At the r2SCAN molecular dynamics level, the recoil ejection of F from the surface of initially bare diamond(100), with symmetric dimers (2×1), then modified (added F: 7.9 per nm²) (kick along the outward normal to the F atom, which has 1 F-C bond to the surface and is outermost, 1.01 nm² cell at 0 K) (remark: this method missed its lab check on differences between elements' cohesive energies) shows a threshold recoil energy Eth of 5.60 eV and a minimum recoil energy for ejection over the removal energy at frozen geometry of 1.12. At the r2SCAN molecular dynamics level, the recoil ejection of ZnF from the surface of initially bare wurtzite ZnO(10-10), then modified (O replaced by 2 F: 0.7 per nm²) (kick along the outward normal to the group ZnF as a whole with ligands that it shared with its neighbours, which has 2 Zn-O, 1 Zn-F and 1 F-Zn bonds to the surface and whose Zn lies 1.36 Å below the highest atom, 1.34 nm² cell at 0 K) (remark: not checked against measurements; the threshold for a recoil of one of its atoms alone could be quite different) shows a threshold recoil energy Eth of 7.90 eV and a minimum recoil energy for ejection over the removal energy at frozen geometry of 1.26. According to r2SCAN molecular dynamics, the recoil ejection of F from the surface of hydroxylated α-Al2O3(0001), with 15.3 bridging OH per nm², then modified (added HF: 0.7 per nm²) (kick along the outward normal to the F atom, which has 2 F-Al bonds to the surface and lies 3.22 Å below the highest atom, 1.37 nm² cell at 0 K) (remark: not checked against measurements; it probably comes clear as an ion, and the cost of making it neutral is counted) has a threshold recoil energy Eth of 9.48 eV and a minimum recoil energy for ejection over the removal energy at frozen geometry of 1.22. At the r2SCAN molecular dynamics level, the recoil ejection of N from the surface of AlN(0001) with 0.75 ML OH and 0.25 ML H2O on top Al sites (N atom 2.87 Å below the topmost atom, with 4 N-Al bonds to the surface, recoil along the outward surface normal, 1.00 nm² cell, 0 K) (remark: not checked against measurements; it passes close to another atom) shows a threshold recoil energy Eth of 15.7 eV and a minimum recoil energy for ejection over the removal energy at frozen geometry of 1.37. According to r2SCAN molecular dynamics, the recoil ejection of OH from the surface of rearranged form of amorphous HfO2 with F, then modified (added HF: 0.8 per nm²) (COM kick to OH along the outward normal, 2 O-Hf bonds to slab, group's O at depth 2.52 Å from topmost atom, A_cell = 1.19 nm², T = 0 K) (remark: not checked against measurements; a learned potential made the glass; the threshold for a recoil of one of its atoms alone could be quite different) has a threshold recoil energy Eth of 10.7 eV and a minimum recoil energy for ejection over the removal energy at frozen geometry of 1.63. At the r2SCAN molecular dynamics level, the recoil ejection of HCl from the surface of rearranged amorphous SiO2 with OH, then modified by adding 0.7 HCl per nm² (non-covalently held HCl, kicked as one body along the outward surface normal, Cl depth 0.22 Å from the topmost atom, 1.45 nm² cell, 0 K) (remark: not checked against measurements; a learned potential made the glass) shows a threshold recoil energy Eth of 0.490 eV and a minimum recoil energy for ejection over the removal energy at frozen geometry of 1.01. According to r2SCAN molecular dynamics, the recoil ejection of SiH from the surface of clean Si(100)-p(2×2) buckled-dimer surface after addition of 1.7 H atoms per nm² (SiH with 3 Si-Si bonds to the surface given a translational kick straight out along the normal, its Si starting 1.38 Å under the highest atom, in a 1.18 nm² cell at 0 K) (remark: this method missed its lab check on differences between elements' cohesive energies; a weaker kick sends it skimming sideways, and might free it in the end) has a threshold recoil energy Eth of 9.10 eV and a minimum recoil energy for ejection over the removal energy at frozen geometry of 1.32. At the r2SCAN molecular dynamics level, the recoil ejection of GeHSiF3 from the surface of hydrogen-terminated Si0.5Ge0.5 (100)-(2×1) with singly capped dimer atoms, modified by adding 3.3 × 10¹⁴ cm⁻² of HF (GeHSiF3 with 2 Ge-Ge bonds to the surface given a translational kick straight out along the normal, its Ge starting 3.13 Å under the highest atom, in a 1.22 nm² cell at 0 K) (remark: not checked against measurements; may be off, as the trajectory didn't conserve energy well; may be lower, as a weaker kick's trajectory was cut short; the threshold for a recoil of one of its atoms alone could be quite different) shows a threshold recoil energy Eth of 6.12 eV and a minimum recoil energy for ejection over the removal energy at frozen geometry of 1.43.